Simulation summary

Compound, Space group, Functional, D(EF) with spin-orbit interaction [per eV per atom], Cohesive energy Ec including the spin-orbit interaction [eV/atom]
ZrTaAl, "Imma, orthorhombic", r²SCAN, 0.94, 5.86